Relaxed structures from a DFT study of the etch step (*Ge)2(*SiH)Ge(OH) + H2O(g) + H2O(g) → (*Ge)(*SiH)Ge(OH)2 + *GeH + H2O(g) (H2O breaking the Ge-Ge back bond, with a second H2O as the proton's relay) on Si0.5Ge0.5(100)-(2×1), with one H on each dimer atom

They can include metastable forms, forms that only their symmetry keeps from distorting, and reference structures, such as a clean host or a free molecule. Many lattices were held, and may come from another functional. Learned potentials proposed many of the starting structures, and made any amorphous part.

A slab (28 Ge, 28 H, 3 O and 28 Si atoms), relaxed in r2SCAN+rVV10 with the first 32 atoms held:
87
Lattice="11.0667 0 0 0 11.0667 0 0 0 27.5" pbc="T T F"
H 3.598 0.842 6.015
H 9.121 0.841 6.005
H 4.704 1.916 6.021
H 10.257 1.954 6.036
H 0.807 3.582 6.037
H 6.372 3.599 6.017
H 1.93 4.685 6.029
H 7.483 4.721 6.046
H 9.133 6.326 6.044
H 3.584 6.371 6
H 4.724 7.489 6.036
H 10.237 7.505 6.044
H 0.831 9.102 6.049
H 6.342 9.119 6.042
H 1.928 10.234 6.017
H 7.467 10.225 6.018
Ge 2.767 0 6.959
Ge 8.3 0 6.959
Si 0 2.767 6.959
Ge 5.533 2.767 6.959
Ge 2.767 5.533 6.959
Si 8.3 5.533 6.959
Si 0 8.3 6.959
Si 5.533 8.3 6.959
Si 1.383 1.383 8.343
Ge 6.917 1.383 8.343
Si 4.15 4.15 8.343
Ge 9.683 4.15 8.343
Si 1.383 6.917 8.343
Si 6.917 6.917 8.343
Ge 4.15 9.683 8.343
Ge 9.683 9.683 8.343
Si 2.717 2.81 9.668
Si 0.051 5.512 9.707
Ge 5.537 5.536 9.727
Ge 2.757 8.279 9.747
Si 8.259 8.289 9.69
Si 5.551 11.044 9.719
Ge 11.065 0.051 9.762
Ge 8.333 2.743 9.793
Ge 4.107 1.385 10.978
Ge 9.66 6.888 11.007
Si 1.365 4.126 11.135
Si 6.942 4.172 11.075
Si 1.396 9.708 11.057
Si 9.717 1.404 11.238
Ge 4.168 6.92 11.232
Ge 6.905 9.651 11.17
Ge 5.511 2.793 12.354
Si 8.284 5.529 12.408
Ge 11.044 8.34 12.361
Si 2.77 11.052 12.361
Si 0.038 2.768 12.592
Ge 2.722 5.497 12.613
Ge 8.345 11.042 12.624
Si 5.546 8.297 12.666
Si 1.456 1.282 13.821
Si 4.079 9.769 13.847
Ge 6.804 1.413 13.877
Ge 9.662 4.231 13.92
Si 7 6.84 13.891
Ge 1.276 6.994 13.911
Si 9.773 9.606 13.929
Ge 4.215 4.091 13.962
Si 4.989 0.457 15.103
Ge 3.252 2.179 15.148
Ge 7.738 3.285 15.125
Si 6.053 5.081 15.147
Ge 2.256 8.872 15.128
Si 0.503 10.597 15.076
Si 10.551 6.073 15.173
Ge 8.812 7.788 15.175
H 5.368 0.06 16.493
H 11.028 5.726 16.535
H 0.168 11.023 16.468
H 2.811 2.51 16.596
H 5.71 5.444 16.552
H 8.39 8.197 16.597
H 2.655 8.526 16.581
O 8.093 2.64 16.812
H 7.711 1.758 16.893
H 9.791 2.833 17.425
H 0.264 3.002 17.351
O 8.576 5.365 17.486
H 9.399 4.878 17.671
O 10.549 3.302 17.825
H 7.898 4.758 17.804

A slab (28 Ge, 28 H, 3 O and 28 Si atoms), relaxed in r2SCAN+rVV10 with the first 32 atoms held:
87
Lattice="11.0667 0 0 0 11.0667 0 0 0 27.5" pbc="T T F"
H 3.598 0.842 6.015
H 9.121 0.841 6.005
H 4.704 1.916 6.021
H 10.257 1.954 6.036
H 0.807 3.582 6.037
H 6.372 3.599 6.017
H 1.93 4.685 6.029
H 7.483 4.721 6.046
H 9.133 6.326 6.044
H 3.584 6.371 6
H 4.724 7.489 6.036
H 10.237 7.505 6.044
H 0.831 9.102 6.049
H 6.342 9.119 6.042
H 1.928 10.234 6.017
H 7.467 10.225 6.018
Ge 2.767 0 6.959
Ge 8.3 0 6.959
Si 0 2.767 6.959
Ge 5.533 2.767 6.959
Ge 2.767 5.533 6.959
Si 8.3 5.533 6.959
Si 0 8.3 6.959
Si 5.533 8.3 6.959
Si 1.383 1.383 8.343
Ge 6.917 1.383 8.343
Si 4.15 4.15 8.343
Ge 9.683 4.15 8.343
Si 1.383 6.917 8.343
Si 6.917 6.917 8.343
Ge 4.15 9.683 8.343
Ge 9.683 9.683 8.343
Si 2.752 2.796 9.665
Si 0.047 5.516 9.698
Ge 5.531 5.527 9.726
Ge 2.754 8.278 9.745
Si 8.252 8.312 9.696
Si 5.549 11.054 9.729
Ge 11.057 0.045 9.763
Ge 8.33 2.737 9.792
Ge 4.132 1.389 11.028
Ge 9.65 6.897 10.992
Si 1.393 4.122 11.08
Si 6.925 4.15 11.073
Si 1.39 9.701 11.056
Si 9.72 1.41 11.242
Ge 4.163 6.915 11.226
Ge 6.911 9.691 11.199
Ge 5.545 2.794 12.442
Si 8.265 5.522 12.363
Ge 11.034 8.331 12.364
Si 2.75 11.049 12.366
Si 0.107 2.761 12.521
Ge 2.694 5.492 12.593
Si 5.545 8.296 12.646
Ge 8.35 0.028 12.701
Ge 9.751 4.258 13.745
Si 1.435 1.272 13.835
Si 4.043 9.722 13.817
Si 6.987 6.821 13.853
Ge 1.253 6.969 13.921
Si 9.777 9.6 13.943
Ge 4.146 4.088 13.967
Ge 6.786 1.427 14.056
H 8.838 3.267 14.485
Si 4.909 0.389 15.097
Ge 8.798 7.757 15.137
Ge 2.241 8.841 15.119
Si 0.505 10.577 15.094
Ge 3.219 2.153 15.163
Si 5.858 5.238 15.18
Si 10.517 6.019 15.154
Ge 7.017 3.196 15.827
O 11.054 2.712 16.15
H 10.158 2.935 16.482
H 10.873 5.631 16.544
H 5.386 5.819 16.471
H 0.183 10.945 16.499
H 5.245 11.023 16.493
H 2.814 2.472 16.619
H 8.369 8.121 16.576
H 2.67 8.486 16.562
H 0.587 2.872 16.885
O 8.511 3.391 16.858
O 5.891 2.729 17.176
H 5.815 1.774 17.29
H 8.205 3.275 17.767

A slab (28 Ge, 28 H, 3 O and 28 Si atoms), relaxed in r2SCAN+rVV10 with the first 32 atoms held:
87
Lattice="11.0667 0 0 0 11.0667 0 0 0 27.5" pbc="T T F"
H 3.598 0.842 6.015
H 9.121 0.841 6.005
H 4.704 1.916 6.021
H 10.257 1.954 6.036
H 0.807 3.582 6.037
H 6.372 3.599 6.017
H 1.93 4.685 6.029
H 7.483 4.721 6.046
H 9.133 6.326 6.044
H 3.584 6.371 6
H 4.724 7.489 6.036
H 10.237 7.505 6.044
H 0.831 9.102 6.049
H 6.342 9.119 6.042
H 1.928 10.234 6.017
H 7.467 10.225 6.018
Ge 2.767 0 6.959
Ge 8.3 0 6.959
Si 0 2.767 6.959
Ge 5.533 2.767 6.959
Ge 2.767 5.533 6.959
Si 8.3 5.533 6.959
Si 0 8.3 6.959
Si 5.533 8.3 6.959
Si 1.383 1.383 8.343
Ge 6.917 1.383 8.343
Si 4.15 4.15 8.343
Ge 9.683 4.15 8.343
Si 1.383 6.917 8.343
Si 6.917 6.917 8.343
Ge 4.15 9.683 8.343
Ge 9.683 9.683 8.343
Si 2.724 2.805 9.671
Si 0.053 5.508 9.705
Ge 5.533 5.533 9.727
Ge 2.753 8.28 9.746
Si 8.26 8.299 9.687
Si 5.551 11.049 9.717
Ge 11.065 0.046 9.767
Ge 8.333 2.741 9.795
Ge 4.117 1.385 10.991
Ge 9.665 6.896 10.99
Si 1.36 4.111 11.131
Si 6.934 4.165 11.073
Si 1.398 9.704 11.067
Si 9.717 1.401 11.242
Ge 4.161 6.92 11.228
Ge 6.919 9.674 11.168
Ge 5.539 2.769 12.382
Si 8.28 5.542 12.372
Ge 11.051 8.323 12.371
Si 2.766 11.061 12.369
Si 0.037 2.757 12.599
Ge 2.718 5.476 12.602
Si 5.546 8.319 12.633
Ge 8.351 11.059 12.658
Si 1.453 1.277 13.849
Si 6.983 6.857 13.84
Si 4.095 9.775 13.83
Ge 4.206 4.076 13.949
Ge 9.634 4.231 13.871
Ge 1.284 6.961 13.92
Si 9.795 9.61 13.938
Ge 6.826 1.418 13.961
Si 4.99 0.444 15.13
Ge 7.714 3.371 15.14
Si 6.016 5.131 15.106
Si 10.524 6.042 15.148
Ge 8.801 7.78 15.128
Ge 2.302 8.83 15.105
Si 0.56 10.542 15.079
Ge 3.256 2.172 15.163
H 5.335 0.02 16.519
H 5.698 5.52 16.51
H 10.867 5.662 16.549
H 0.293 10.866 16.508
O 10.705 2.397 16.57
H 2.835 2.519 16.614
H 8.37 8.152 16.571
H 2.704 8.493 16.56
O 8.639 0.426 16.736
H 9.559 0.749 16.746
H 9.903 2.9 16.837
O 8.133 3.105 16.891
H 8.015 2.157 17.087
H 0.358 2.693 17.137
H 8.661 10.612 17.123

A slab (28 Ge, 28 H, 3 O and 28 Si atoms), relaxed in r2SCAN+rVV10 with the first 32 atoms held:
87
Lattice="11.0667 0 0 0 11.0667 0 0 0 27.5" pbc="T T F"
H 3.598 0.842 6.015
H 9.121 0.841 6.005
H 4.704 1.916 6.021
H 10.257 1.954 6.036
H 0.807 3.582 6.037
H 6.372 3.599 6.017
H 1.93 4.685 6.029
H 7.483 4.721 6.046
H 9.133 6.326 6.044
H 3.584 6.371 6
H 4.724 7.489 6.036
H 10.237 7.505 6.044
H 0.831 9.102 6.049
H 6.342 9.119 6.042
H 1.928 10.234 6.017
H 7.467 10.225 6.018
Ge 2.767 0 6.959
Ge 8.3 0 6.959
Si 0 2.767 6.959
Ge 5.533 2.767 6.959
Ge 2.767 5.533 6.959
Si 8.3 5.533 6.959
Si 0 8.3 6.959
Si 5.533 8.3 6.959
Si 1.383 1.383 8.343
Ge 6.917 1.383 8.343
Si 4.15 4.15 8.343
Ge 9.683 4.15 8.343
Si 1.383 6.917 8.343
Si 6.917 6.917 8.343
Ge 4.15 9.683 8.343
Ge 9.683 9.683 8.343
Si 2.726 2.808 9.672
Si 0.055 5.511 9.706
Ge 5.533 5.531 9.728
Ge 2.754 8.278 9.746
Si 8.257 8.3 9.687
Si 5.549 11.048 9.718
Ge 11.063 0.047 9.764
Ge 8.332 2.742 9.793
Ge 4.117 1.386 10.992
Ge 9.664 6.899 10.99
Si 1.372 4.124 11.134
Si 6.932 4.161 11.074
Si 1.394 9.703 11.061
Si 9.717 1.401 11.238
Ge 4.16 6.916 11.23
Ge 6.906 9.663 11.171
Ge 5.537 2.77 12.389
Si 8.276 5.544 12.366
Ge 11.054 8.322 12.371
Si 2.761 11.058 12.36
Si 0.048 2.762 12.58
Ge 2.727 5.486 12.627
Si 5.534 8.307 12.647
Ge 8.341 11.054 12.641
Si 1.46 1.286 13.833
Ge 9.651 4.239 13.845
Si 4.073 9.775 13.831
Si 6.983 6.842 13.852
Ge 1.285 6.983 13.942
Si 9.786 9.613 13.921
Ge 6.827 1.41 13.957
Ge 4.218 4.07 13.974
Si 4.984 0.431 15.126
Ge 7.771 3.338 15.133
Si 6.053 5.095 15.131
Ge 8.801 7.781 15.126
Ge 2.264 8.879 15.134
Si 0.506 10.597 15.087
Ge 3.256 2.164 15.179
Si 10.525 6.043 15.151
H 5.744 5.486 16.537
H 10.858 5.644 16.548
H 0.158 11.008 16.478
H 5.317 11.022 16.496
H 2.821 2.502 16.62
H 8.365 8.165 16.564
H 2.676 8.541 16.585
H 8.543 2.081 16.922
O 8.235 3.007 16.852
H 8.111 10.528 16.941
O 8.23 0.303 17.392
H 7.356 0.549 17.754
H 6.802 2.566 17.839
O 6.116 1.955 18.188
H 5.93 2.249 19.084

A slab (28 Ge, 28 H, 3 O and 28 Si atoms), relaxed in r2SCAN+rVV10 with the first 32 atoms held:
87
Lattice="11.0667 0 0 0 11.0667 0 0 0 27.5" pbc="T T F"
H 3.598 0.842 6.015
H 9.121 0.841 6.005
H 4.704 1.916 6.021
H 10.257 1.954 6.036
H 0.807 3.582 6.037
H 6.372 3.599 6.017
H 1.93 4.685 6.029
H 7.483 4.721 6.046
H 9.133 6.326 6.044
H 3.584 6.371 6
H 4.724 7.489 6.036
H 10.237 7.505 6.044
H 0.831 9.102 6.049
H 6.342 9.119 6.042
H 1.928 10.234 6.017
H 7.467 10.225 6.018
Ge 2.767 0 6.959
Ge 8.3 0 6.959
Si 0 2.767 6.959
Ge 5.533 2.767 6.959
Ge 2.767 5.533 6.959
Si 8.3 5.533 6.959
Si 0 8.3 6.959
Si 5.533 8.3 6.959
Si 1.383 1.383 8.343
Ge 6.917 1.383 8.343
Si 4.15 4.15 8.343
Ge 9.683 4.15 8.343
Si 1.383 6.917 8.343
Si 6.917 6.917 8.343
Ge 4.15 9.683 8.343
Ge 9.683 9.683 8.343
Si 2.722 2.808 9.672
Si 0.051 5.512 9.706
Ge 5.536 5.533 9.727
Ge 2.756 8.279 9.746
Si 8.257 8.297 9.688
Si 5.55 11.045 9.718
Ge 11.065 0.049 9.764
Ge 8.333 2.744 9.794
Ge 4.114 1.384 10.987
Ge 9.661 6.896 10.996
Si 1.363 4.121 11.133
Si 6.939 4.17 11.077
Si 1.398 9.705 11.06
Si 9.717 1.403 11.239
Ge 4.166 6.918 11.231
Ge 6.906 9.659 11.171
Ge 5.533 2.775 12.372
Si 8.28 5.543 12.389
Ge 11.05 8.33 12.365
Si 2.766 11.056 12.365
Si 0.037 2.767 12.592
Ge 2.72 5.488 12.611
Ge 8.345 11.051 12.635
Si 5.543 8.303 12.658
Si 1.451 1.283 13.831
Si 4.08 9.771 13.841
Ge 6.822 1.411 13.93
Ge 9.643 4.235 13.885
Si 6.991 6.844 13.878
Ge 1.278 6.98 13.921
Si 9.775 9.602 13.924
Ge 4.215 4.082 13.952
Si 4.995 0.44 15.12
Ge 3.263 2.167 15.145
Ge 7.741 3.32 15.145
Si 6.037 5.091 15.134
Ge 2.264 8.864 15.123
Si 0.509 10.583 15.073
Si 10.528 6.062 15.158
Ge 8.801 7.79 15.167
H 5.345 0.03 16.51
H 5.67 5.469 16.53
H 10.954 5.682 16.537
H 0.178 10.983 16.475
H 2.841 2.501 16.603
H 8.382 8.212 16.588
H 2.663 8.523 16.578
O 10.886 2.778 16.717
H 9.055 2.65 16.938
O 8.125 2.94 16.877
H 0.053 3.699 16.894
H 0.576 2.254 17.003
H 8.25 4.58 17.563
O 8.453 5.537 17.644
H 7.737 5.906 18.169

A slab (28 Ge, 28 H, 3 O and 28 Si atoms), relaxed in r2SCAN+rVV10 with the first 32 atoms held:
87
Lattice="11.0667 0 0 0 11.0667 0 0 0 27.5" pbc="T T F"
H 3.598 0.842 6.015
H 9.121 0.841 6.005
H 4.704 1.916 6.021
H 10.257 1.954 6.036
H 0.807 3.582 6.037
H 6.372 3.599 6.017
H 1.93 4.685 6.029
H 7.483 4.721 6.046
H 9.133 6.326 6.044
H 3.584 6.371 6
H 4.724 7.489 6.036
H 10.237 7.505 6.044
H 0.831 9.102 6.049
H 6.342 9.119 6.042
H 1.928 10.234 6.017
H 7.467 10.225 6.018
Ge 2.767 0 6.959
Ge 8.3 0 6.959
Si 0 2.767 6.959
Ge 5.533 2.767 6.959
Ge 2.767 5.533 6.959
Si 8.3 5.533 6.959
Si 0 8.3 6.959
Si 5.533 8.3 6.959
Si 1.383 1.383 8.343
Ge 6.917 1.383 8.343
Si 4.15 4.15 8.343
Ge 9.683 4.15 8.343
Si 1.383 6.917 8.343
Si 6.917 6.917 8.343
Ge 4.15 9.683 8.343
Ge 9.683 9.683 8.343
Si 2.717 2.81 9.67
Si 0.052 5.511 9.708
Ge 5.537 5.536 9.727
Ge 2.755 8.281 9.746
Si 8.259 8.289 9.69
Si 5.55 11.044 9.718
Ge 11.065 0.052 9.762
Ge 8.333 2.744 9.794
Ge 4.106 1.382 10.979
Ge 9.661 6.887 11.006
Si 1.363 4.123 11.138
Si 6.944 4.174 11.075
Si 1.396 9.711 11.057
Si 9.72 1.407 11.238
Ge 4.165 6.92 11.23
Ge 6.906 9.652 11.169
Ge 5.511 2.793 12.35
Si 8.289 5.525 12.411
Ge 11.045 8.342 12.357
Si 2.765 11.057 12.368
Si 0.041 2.766 12.602
Ge 2.721 5.495 12.614
Ge 8.347 11.046 12.62
Si 5.544 8.299 12.661
Si 1.455 1.285 13.836
Si 4.077 9.768 13.845
Ge 6.803 1.412 13.872
Ge 9.667 4.23 13.933
Si 6.998 6.841 13.884
Ge 1.274 6.994 13.906
Si 9.773 9.609 13.923
Ge 4.212 4.086 13.958
Si 4.99 0.458 15.099
Ge 7.728 3.287 15.115
Si 6.046 5.085 15.138
Ge 2.255 8.87 15.125
Si 0.501 10.594 15.077
Ge 3.252 2.181 15.159
Si 10.55 6.081 15.175
Ge 8.809 7.791 15.164
H 5.388 0.058 16.484
H 5.71 5.444 16.546
H 11.032 5.775 16.542
H 0.159 11.003 16.473
H 2.841 2.513 16.611
H 8.381 8.2 16.585
H 2.653 8.523 16.578
O 8.043 2.645 16.822
H 7.606 1.789 16.906
H 9.801 2.745 17.171
O 10.667 3.194 17.254
H 9.468 4.794 17.639
O 8.646 5.307 17.56
H 7.972 4.657 17.79
H 0.114 2.666 17.872

A slab (28 Ge, 26 H, 2 O and 28 Si atoms), relaxed in r2SCAN+rVV10 with the first 32 atoms held:
84
Lattice="11.0667 0 0 0 11.0667 0 0 0 27.5" pbc="T T F"
H 3.598 0.842 6.015
H 9.121 0.841 6.005
H 4.704 1.916 6.021
H 10.257 1.954 6.036
H 0.807 3.582 6.037
H 6.372 3.599 6.017
H 1.93 4.685 6.029
H 7.483 4.721 6.046
H 9.133 6.326 6.044
H 3.584 6.371 6
H 4.724 7.489 6.036
H 10.237 7.505 6.044
H 0.831 9.102 6.049
H 6.342 9.119 6.042
H 1.928 10.234 6.017
H 7.467 10.225 6.018
Ge 2.767 0 6.959
Ge 8.3 0 6.959
Si 0 2.767 6.959
Ge 5.533 2.767 6.959
Ge 2.767 5.533 6.959
Si 8.3 5.533 6.959
Si 0 8.3 6.959
Si 5.533 8.3 6.959
Si 1.383 1.383 8.343
Ge 6.917 1.383 8.343
Si 4.15 4.15 8.343
Ge 9.683 4.15 8.343
Si 1.383 6.917 8.343
Si 6.917 6.917 8.343
Ge 4.15 9.683 8.343
Ge 9.683 9.683 8.343
Si 2.754 2.796 9.661
Si 0.043 5.52 9.696
Ge 5.533 5.526 9.728
Ge 2.755 8.276 9.745
Si 8.25 8.313 9.702
Si 5.55 11.054 9.727
Ge 11.053 0.045 9.764
Ge 8.329 2.736 9.793
Ge 4.137 1.391 11.023
Ge 9.645 6.893 11.001
Si 1.4 4.132 11.069
Si 6.921 4.142 11.079
Si 1.384 9.697 11.051
Si 9.712 1.404 11.245
Ge 4.167 6.918 11.227
Ge 6.909 9.698 11.205
Si 2.759 11.039 12.347
Si 8.26 5.512 12.374
Ge 11.03 8.332 12.369
Si 0.114 2.765 12.493
Ge 5.543 2.787 12.453
Ge 2.696 5.497 12.591
Si 5.543 8.303 12.65
Ge 8.335 0.039 12.723
Ge 9.754 4.236 13.742
Si 1.449 1.274 13.796
Si 4.051 9.744 13.819
Si 6.984 6.822 13.859
Ge 1.256 6.975 13.925
Si 9.766 9.595 13.947
Ge 4.134 4.083 13.966
Ge 6.77 1.439 14.099
H 8.908 3.209 14.503
Ge 2.246 8.855 15.12
Si 0.503 10.59 15.068
Si 4.903 0.384 15.153
Ge 3.208 2.148 15.175
Si 5.832 5.253 15.181
Si 10.527 6.001 15.15
Ge 8.803 7.741 15.15
Ge 6.974 3.227 15.873
H 10.895 5.582 16.53
H 5.326 5.856 16.451
H 0.177 11.023 16.46
H 5.202 10.953 16.521
H 2.719 2.492 16.597
H 8.371 8.103 16.588
H 2.662 8.52 16.571
O 8.39 3.603 16.917
O 5.799 2.531 17.069
H 8.851 2.805 17.203
H 5.89 2.984 17.917

A slab (28 Ge, 26 H, 2 O and 28 Si atoms), relaxed in r2SCAN+rVV10 with the first 32 atoms held:
84
Lattice="11.0667 0 0 0 11.0667 0 0 0 27.5" pbc="T T F"
H 3.598 0.842 6.015
H 9.121 0.841 6.005
H 4.704 1.916 6.021
H 10.257 1.954 6.036
H 0.807 3.582 6.037
H 6.372 3.599 6.017
H 1.93 4.685 6.029
H 7.483 4.721 6.046
H 9.133 6.326 6.044
H 3.584 6.371 6
H 4.724 7.489 6.036
H 10.237 7.505 6.044
H 0.831 9.102 6.049
H 6.342 9.119 6.042
H 1.928 10.234 6.017
H 7.467 10.225 6.018
Ge 2.767 0 6.959
Ge 8.3 0 6.959
Si 0 2.767 6.959
Ge 5.533 2.767 6.959
Ge 2.767 5.533 6.959
Si 8.3 5.533 6.959
Si 0 8.3 6.959
Si 5.533 8.3 6.959
Si 1.383 1.383 8.343
Ge 6.917 1.383 8.343
Si 4.15 4.15 8.343
Ge 9.683 4.15 8.343
Si 1.383 6.917 8.343
Si 6.917 6.917 8.343
Ge 4.15 9.683 8.343
Ge 9.683 9.683 8.343
Si 2.752 2.796 9.663
Si 0.045 5.518 9.697
Ge 5.532 5.528 9.728
Ge 2.755 8.276 9.745
Si 8.25 8.311 9.699
Si 5.55 11.053 9.727
Ge 11.055 0.045 9.764
Ge 8.329 2.737 9.792
Ge 4.136 1.393 11.023
Ge 9.648 6.895 10.998
Si 1.399 4.132 11.075
Si 6.918 4.141 11.077
Si 1.388 9.699 11.053
Si 9.711 1.403 11.242
Ge 4.166 6.918 11.229
Ge 6.908 9.692 11.201
Si 8.251 5.522 12.366
Ge 11.032 8.334 12.368
Si 2.762 11.042 12.351
Si 0.112 2.761 12.498
Ge 5.545 2.783 12.453
Ge 2.704 5.492 12.599
Ge 8.331 0.034 12.71
Si 5.54 8.304 12.653
Ge 9.76 4.261 13.729
Si 1.453 1.277 13.803
Si 4.056 9.752 13.828
Si 6.98 6.821 13.861
Ge 1.272 6.988 13.923
Si 9.769 9.604 13.941
Ge 4.149 4.083 13.977
Ge 6.784 1.436 14.085
H 8.903 3.254 14.525
Si 10.529 6.033 15.136
Ge 8.795 7.759 15.141
Ge 2.249 8.868 15.128
Si 0.5 10.596 15.074
Si 4.914 0.398 15.153
Ge 3.212 2.153 15.182
Si 5.859 5.239 15.195
Ge 7.004 3.19 15.882
H 10.869 5.583 16.518
H 5.364 5.847 16.464
H 0.169 11.026 16.464
H 5.219 10.971 16.523
H 2.723 2.493 16.603
H 9.225 3.412 16.591
H 8.372 8.111 16.584
H 2.658 8.522 16.577
O 8.384 3.234 17.025
O 5.76 2.65 17.073
H 6.199 2.337 17.874

A slab (28 Ge, 26 H, 2 O and 28 Si atoms), relaxed in r2SCAN+rVV10 with the first 32 atoms held:
84
Lattice="11.0667 0 0 0 11.0667 0 0 0 27.5" pbc="T T F"
H 3.598 0.842 6.015
H 9.121 0.841 6.005
H 4.704 1.916 6.021
H 10.257 1.954 6.036
H 0.807 3.582 6.037
H 6.372 3.599 6.017
H 1.93 4.685 6.029
H 7.483 4.721 6.046
H 9.133 6.326 6.044
H 3.584 6.371 6
H 4.724 7.489 6.036
H 10.237 7.505 6.044
H 0.831 9.102 6.049
H 6.342 9.119 6.042
H 1.928 10.234 6.017
H 7.467 10.225 6.018
Ge 2.767 0 6.959
Ge 8.3 0 6.959
Si 0 2.767 6.959
Ge 5.533 2.767 6.959
Ge 2.767 5.533 6.959
Si 8.3 5.533 6.959
Si 0 8.3 6.959
Si 5.533 8.3 6.959
Si 1.383 1.383 8.343
Ge 6.917 1.383 8.343
Si 4.15 4.15 8.343
Ge 9.683 4.15 8.343
Si 1.383 6.917 8.343
Si 6.917 6.917 8.343
Ge 4.15 9.683 8.343
Ge 9.683 9.683 8.343
Si 2.754 2.796 9.662
Si 0.043 5.52 9.696
Ge 5.532 5.526 9.728
Ge 2.755 8.276 9.744
Si 8.25 8.313 9.702
Si 5.55 11.054 9.727
Ge 11.053 0.045 9.763
Ge 8.329 2.736 9.793
Ge 4.137 1.392 11.024
Ge 9.645 6.893 11.001
Si 1.4 4.132 11.069
Si 6.92 4.143 11.079
Si 1.385 9.698 11.051
Si 9.713 1.405 11.245
Ge 4.167 6.919 11.228
Ge 6.909 9.699 11.205
Si 2.76 11.04 12.346
Si 8.259 5.512 12.374
Ge 11.03 8.333 12.368
Si 0.114 2.766 12.492
Ge 5.542 2.789 12.455
Ge 2.695 5.498 12.591
Si 5.543 8.304 12.65
Ge 8.334 0.04 12.723
Ge 9.756 4.237 13.742
Si 1.45 1.275 13.795
Si 4.052 9.746 13.82
Si 6.983 6.823 13.859
Ge 1.256 6.977 13.924
Si 9.766 9.596 13.947
Ge 4.133 4.085 13.967
Ge 6.771 1.442 14.099
H 8.914 3.208 14.507
Si 10.527 6.003 15.15
Ge 8.802 7.742 15.149
Ge 2.246 8.857 15.12
Si 0.503 10.591 15.066
Si 4.903 0.386 15.154
Ge 3.207 2.15 15.176
Si 5.832 5.255 15.182
Ge 6.972 3.228 15.872
H 10.896 5.585 16.529
H 5.325 5.859 16.451
H 0.177 11.025 16.459
H 5.203 10.954 16.521
H 2.714 2.492 16.596
H 8.372 8.104 16.587
H 2.66 8.522 16.571
O 8.382 3.595 16.93
O 5.783 2.548 17.063
H 8.909 2.811 17.122
H 5.927 2.948 17.93

A slab (28 Ge, 26 H, 2 O and 28 Si atoms), relaxed in r2SCAN+rVV10 with the first 32 atoms held:
84
Lattice="11.0667 0 0 0 11.0667 0 0 0 27.5" pbc="T T F"
H 3.598 0.842 6.015
H 9.121 0.841 6.005
H 4.704 1.916 6.021
H 10.257 1.954 6.036
H 0.807 3.582 6.037
H 6.372 3.599 6.017
H 1.93 4.685 6.029
H 7.483 4.721 6.046
H 9.133 6.326 6.044
H 3.584 6.371 6
H 4.724 7.489 6.036
H 10.237 7.505 6.044
H 0.831 9.102 6.049
H 6.342 9.119 6.042
H 1.928 10.234 6.017
H 7.467 10.225 6.018
Ge 2.767 0 6.959
Ge 8.3 0 6.959
Si 0 2.767 6.959
Ge 5.533 2.767 6.959
Ge 2.767 5.533 6.959
Si 8.3 5.533 6.959
Si 0 8.3 6.959
Si 5.533 8.3 6.959
Si 1.383 1.383 8.343
Ge 6.917 1.383 8.343
Si 4.15 4.15 8.343
Ge 9.683 4.15 8.343
Si 1.383 6.917 8.343
Si 6.917 6.917 8.343
Ge 4.15 9.683 8.343
Ge 9.683 9.683 8.343
Si 2.753 2.796 9.663
Si 0.045 5.519 9.697
Ge 5.532 5.528 9.728
Ge 2.754 8.277 9.745
Si 8.25 8.312 9.699
Si 5.549 11.054 9.728
Ge 11.055 0.044 9.763
Ge 8.33 2.736 9.792
Ge 4.137 1.394 11.025
Ge 9.649 6.897 10.996
Si 1.399 4.131 11.073
Si 6.923 4.146 11.075
Si 1.387 9.699 11.054
Si 9.714 1.403 11.242
Ge 4.165 6.918 11.228
Ge 6.908 9.691 11.202
Ge 5.545 2.792 12.449
Si 8.264 5.518 12.365
Ge 11.031 8.333 12.37
Si 2.761 11.041 12.353
Si 0.11 2.764 12.497
Ge 2.698 5.496 12.595
Ge 8.338 0.028 12.709
Si 5.544 8.297 12.653
Ge 9.752 4.243 13.739
Si 1.446 1.274 13.802
Si 4.046 9.732 13.825
Si 6.987 6.814 13.86
Ge 1.254 6.974 13.926
Si 9.767 9.595 13.947
Ge 4.144 4.089 13.97
Ge 6.784 1.435 14.073
H 8.878 3.218 14.472
Si 4.902 0.401 15.116
Ge 8.802 7.742 15.148
Ge 2.237 8.856 15.127
Si 0.497 10.593 15.077
Ge 3.206 2.161 15.17
Si 5.857 5.231 15.187
Si 10.524 6.001 15.154
Ge 7.038 3.2 15.845
H 10.891 5.581 16.533
H 5.372 5.83 16.465
H 0.171 11.022 16.468
H 5.225 11.014 16.504
H 2.742 2.49 16.601
H 8.367 8.106 16.586
H 2.658 8.518 16.575
O 8.566 3.344 16.793
O 5.863 2.733 17.15
H 5.977 1.821 17.442
H 8.309 3.364 17.724
